First-principles data

With RPBE//rev-vdW-DF2, we obtain for dmbd adsorbed on Ru/Si-terminated CsCl-type RuSi(110) (dmbd: 2,3-dimethylbutadiene) (remark: the same calculation in rev-vdW-DF2 missed its lab check) a binding energy to the surface (negative if bound) of 0.10 eV and an E_form using CH₄ gas and H₂ gas as references of 6.61 eV.